- Sr2PtI, (010) film, about 9 Å thick (on the ordered crystal's own axes), with Br for the outermost I: PBEsol WF 2.4 eV